{"formula": "subsurface interstitial N under the Ir(111) surface", "case": "the most weakly bound atom of an adsorbed layer of 5.2 N atoms/nm² (3 per cell), with the others left on the surface, most stable site 2.15 to 4.3 Å deep", "xc": "RPBE on rescaled rev-vdW-DF2 geometries", "remark": "the same calculation in rev-vdW-DF2 missed its lab check on pure metals; reference state: metastable, as a structure with two adatoms bonded lies lower", "energy relative to adsorbed N [eV]": 2.73}
{"formula": "interstitial N in the subsurface of Al-terminated RuAl(100)", "case": "the most weakly bound atom of an adsorbed layer of 9.8 N atoms/nm² (7 per cell), with the others left on the surface, most stable site up to 2.15 Å deep", "xc": "r2SCAN+rVV10 on rescaled rev-vdW-DF2 geometries", "remark": "the same calculation in rev-vdW-DF2 missed its lab check on pure metals", "energy relative to adsorbed N [eV]": 1.39}